Calculated properties

At the AM05 level, a neutral Ni-on-Ge antisite defect (NiGe) in SrNiSn2Ge [I4mm, No. 107] (25 atoms per supercell, pure elements as reference) (remark: doubtful: it includes the strain energy of another functional's geometry) shows an energy of formation of 1.5 eV.

At the HSE06 hybrid DFT level, tristrontium silicate [P4/ncc, No. 130] shows a formation energy per atom of -3.0 eV atom⁻¹.

At the r2SCAN+rVV10 level, a neutral O vacancy (next to 2 Be) in Cs2BeO2 [C2/m] (30-atom cell, from the pure elements) (remark: doubtful: it includes the strain energy of another functional's geometry) shows an energy of formation of 6.1 eV.

According to GGA-PBEsol, CrFeCoGa [F-43m] has a bulk modulus B of 223 GPa.

At the GGA-PBEsol level, tungsten digermanide [P6222, No. 180] shows an average volume per atom of 15 A^3/atom.

At the GGA-PBEsol level, a neutral Bi-on-Ca antisite (next to 5 Ag, 3 Bi and 6 Ca) in Ca4Ag3Bi [R-3m] (32-atom cell, from the pure elements) shows an energy of formation of 1.1 eV.

According to DFT-LDA, an O-for-N substitution (ON) (site 2 of 5) in Ga2Al4N5As [Cm, No. 8] (site fraction 1/10) has a density of states N(E) averaged over approximately EF ± 0.4 eV of 0.099 states/eV per atom.

At the GGA-PBEsol level, the neutral Pt self-interstitial (Pt_{i}) in Ba2IrPt3Ge4 [P-4m2, No. 115] (supercell size: 30 atoms) shows a density of states N(E) averaged over approximately EF ± 0.4 eV of 0.489 states/eV per atom.

At the r2SCAN meta-GGA level, a (11-20)-oriented surface of TaMo5 [P-3m1, No. 164] (8.9 Å slab) shows a work function of 4.6 eV.

At the r2SCAN meta-GGA level, a (10-10)-oriented surface of TiFeP [P-62m, No. 189] (15.3 Å slab) (remark: doubtful) shows a net magnetic moment μ of 0.4 μB per atom.

At the r2SCAN meta-GGA level, B2 nickel monoaluminide [Pm-3m, No. 221] shows an a of 2.861 angstrom. In the lab, NiAl (Pm-3m) shows a = 2.886 Å (CsCl type (B2)).

According to LAK, Sb substituting for Si in high-pressure clinoenstatite (MgSiO3) [C2/c] (1 in 12) (remark: doubtful: it includes the strain energy of another functional's geometry) has a substitution energy E_sub of 6.6 eV.

According to MACE-MPA-0 (machine-learned potential), CsRbCuAuCl6 [I-4m2, No. 119] has an ω_max(Γ) of the simulation cell of 375.1 cm^-1.

At the PET-OMat-S+D3(BJ) (machine-learned potential) level, a Se-for-I substitution (Se_{I}) in ZrVI6 [P-31m, No. 162] (site fraction 1/18) (remark: not the ground state) shows a substitution energy E_sub of 0.7 eV.

At the r2SCAN meta-GGA level, a Si-for-B substitution (SiB) in a sheet of boron monoselenide (site fraction 1/32) shows a computed largest spacing between adjacent energy levels near the Fermi level of 2.980 eV and a computed energy of the lowest unoccupied state relative to the highest occupied state of 0.000 eV.

According to GGA-PBEsol, BeCdSn2P4 [I-4, No. 82] has a formation energy per atom of -0.1 eV atom⁻¹.

At the r2SCAN meta-GGA level, a (110)-oriented surface of ordered Hf0.5Zr0.5Ag [P4mm, No. 99] (12.1 Å slab) shows a density of states N(E) averaged over approximately EF ± 0.2 eV of 0.645 states/eV per atom.

At the r2SCAN meta-GGA level, Hf2Zr2C2SO [P2/m, No. 10] shows an average volume per atom of 14 A^3/atom.

According to r2SCAN meta-GGA, Y5HfP6 [C2/m] has a formation energy per atom of -1.8 eV atom⁻¹.

At the HSE06 hybrid DFT level, Ag substituting for Al in NbRu2Al [Fm-3m] (1 in 8) shows a substitution energy E_sub of 4.4 eV.

At the AM05 level, a (11-20)-oriented surface of Hf2CoCuGe2 [P3m1, No. 156] (8.1 Å slab) (remark: doubtful: it includes the strain energy of another functional's geometry) shows a surface formation energy of 2.2 J m⁻².

At the MACE-MPA-0 (machine-learned potential) level, Sc5IrIn4 [P4/mmm] shows a formation energy per atom of -0.6 eV atom⁻¹.

At the r2SCAN meta-GGA level, the (100) surface of Hf3CoGe2 [Pnma] (15.8 Å film) shows a work function of 4.2 eV.

According to HSE06 hybrid DFT, a neutral Hf vacancy defect (VHf) (site 1 of 2) in Hf4CuGaC2 [P-6m2, No. 187] (32 atoms per supercell, pure elements as reference) (remark: doubtful: it includes the strain energy of another functional's geometry) has an energy of formation of 5.6 eV.

At the GGA-PBEsol level, Cs4HBr3 [Cmmm, No. 65] shows a bulk modulus B of 11 GPa.

According to GGA-PBEsol, an Os-for-Fe substitution (OsFe) (13-fold site) in diiron silicide [P-62m, No. 189] (site fraction 1/18) (remark: doubtful: it relaxed to a cell whose proportions differ from the given one's by over 8%) has a substitution energy E_sub of 0.6 eV.

According to GGA-PBEsol, a Rh-for-Ir substitution (RhIr) (next to 1 Au and 6 La) in La6Ir2CoAu [R3, No. 146] (site fraction 1/6) has a substitution energy E_sub of 0.1 eV.

According to SevenNet-0 (machine-learned potential), a Cr-for-Ti substitution (CrTi) (next to 10 Pd and 4 Ti) in Ti3Pd5 [P4/mmm, No. 123] (site fraction 1/12) has a substitution energy E_sub of 1.5 eV.

At the HSE06 hybrid DFT level, the (001) surface of LiYF4 [I41/a] (13.3 Å film) shows a mean nearest-neighbour distance of 1.961 angstrom, a film thickness t from the outermost nuclear positions of 12.58 angstrom and a shortest interatomic distance of 1.891 angstrom.

At the HSE03 level, the (11-20) surface of SrAl [R-3m] (11.2 Å film) shows a density of states N(E) averaged over approximately EF ± 0.2 eV of 0.749 states/eV per atom.

According to MACE-MPA-0 (machine-learned potential), Mn2Zr2CGe2 [I4/mmm, No. 139] has a formation energy per atom of -0.6 eV atom⁻¹.

According to HSE06 hybrid DFT, a (100)-oriented surface of NaCuZrTe3 [Pnma, No. 62] (22.1 Å slab) has a computed bandgap of 0.6 eV.